Calculated properties

O6 Re1 Sr3 (space group No. 87); r²SCAN; heat of formation -2.65 eV atom⁻¹
thallium astatide (space group No. 225), neutral vacancy on the At sublattice, 32-atom cell; TM; computed energy separation between the highest filled and lowest empty states 0.000 eV